When Ca4Cd (I4/m, #87) is calculated with r2SCAN, the density ρ is 2.444 g/cc, the ⟨d_NN⟩ is 3.306 Å and the average Cd-site bond length (8 nearest neighbors) is 3.306 Å.
We ran r2SCAN on BaSrFe4P2As2 (Amm2, #38) and found that its density ρ is 6.106 g/cc, its ⟨d_NN⟩ is 2.425 Å, its cell parameter a is 5.433 Å, its b-axis lattice constant is 5.433 Å, its length of lattice vector c is 12.16 Å and its average bond length from Sr to its 22 closest atoms is 3.592 Å.
We ran r2SCAN on SrNiSi (P4/nmm, #129) and found that its density ρ is 4.107 g/cc, its ⟨d_NN⟩ is 2.588 Å, its cell parameter a is 3.988 Å, its length of lattice vector c is 8.869 Å and its average Ni-site bond length (4 nearest neighbors) is 2.277 Å.
Experimentally, LuVO4 (zircon type, I41/amd) has a density of 6.23 g/cm³. When lutetium vanadate (P2/c, #13) is calculated with PBEsol, the density ρ is 7.434 g/cc, the ⟨d_NN⟩ is 1.845 Å, the cell parameter a is 4.857 Å, the b-axis lattice constant is 5.271 Å, the length of lattice vector c is 5.098 Å and the β angle of the conventional unit cell is 97.12 °.
When BiSb3Te4I4 (P3m1, #156) is calculated with r²SCAN+D3(BJ), the density ρ is 5.962 g/cc, the ⟨d_NN⟩ is 3.049 Å, the cell parameter a is 8.579 Å, the length of lattice vector c is 6.957 Å, the average bond length from Bi to its 6 closest atoms is 3.138 Å and the average bond length from Sb to its 6 closest atoms is 3.105 Å.
We ran r2SCAN on Hf2Ta2C3 (I4/mmm) and found that its density ρ is 13.56 g/cc, its ⟨d_NN⟩ is 2.205 Å, its cell parameter a is 4.561 Å, its length of lattice vector c is 8.890 Å and its average Ta-site bond length (4 nearest neighbors) is 2.252 Å.
We ran r2SCAN on HgSn3Te3Se (Amm2) and found that its density ρ is 6.706 g/cc, its ⟨d_NN⟩ is 2.890 Å, its cell parameter a is 4.458 Å, its b-axis lattice constant is 12.00 Å, its length of lattice vector c is 9.425 Å and its average Hg-site bond length (6 nearest neighbors) is 3.285 Å.
When WRu5Si4 (P4/mmm, #123) is calculated with r2SCAN, the density ρ is 10.40 g/cc, the ⟨d_NN⟩ is 2.503 Å, the cell parameter a is 2.882 Å, the length of lattice vector c is 15.40 Å and the average W-site bond length (14 nearest neighbors) is 2.874 Å.
In the lab, GeSe2 (amorphous) shows a density of 4.22 g/cm³. When GeSe2 (Pbcn) is calculated with PBEsol, the density ρ is 5.623 g/cc, the ⟨d_NN⟩ is 2.523 Å, the cell parameter a is 5.693 Å, the b-axis lattice constant is 6.676 Å, the length of lattice vector c is 7.165 Å and the average Se-site bond length (3 nearest neighbors) is 2.642 Å.
When CaPN (P21/m) is calculated with PBEsol, the density ρ is 2.894 g/cc, the ⟨d_NN⟩ is 1.868 Å, the cell parameter a is 5.036 Å, the b-axis lattice constant is 3.649 Å, the length of lattice vector c is 5.411 Å and the β angle of the conventional unit cell is 101.0 °.
When RbYIn2Br6 (R3, #146) is calculated with PBEsol, the density ρ is 3.846 g/cc, the ⟨d_NN⟩ is 2.919 Å, the cell parameter a is 8.027 Å, the length of lattice vector c is 20.50 Å and the mean radius of the first coordination shell around the bromine site is 2.786 Å.
We ran r2SCAN on Zn5Se3Te2 (C2/m, #12) and found that its density ρ is 6.444 g/cc, its ⟨d_NN⟩ is 2.592 Å, its cell parameter a is 13.08 Å, its b-axis lattice constant is 3.818 Å, its length of lattice vector c is 9.624 Å and its β angle of the conventional unit cell is 118.5 °.